Calculated properties

a mean-field microkinetic model on optB88-vdW//rev-vdW-DF2 (worse than guessing on published processes) run on thermal ALD of Ir on Ir(111) from Ir(hfac)(CO)2, then NH3, doses: 10 Pa for 2 s then 100 Pa for 10 s, with 5 s purges, hfac: hexafluoroacetylacetonate (remark: this model missed its lab check; the model has no sink for the precursor's carbon, so any that stays limits growth) finished: lower limit of the ALD temperature window (scanned from 50 to 400 °C) = 325 °C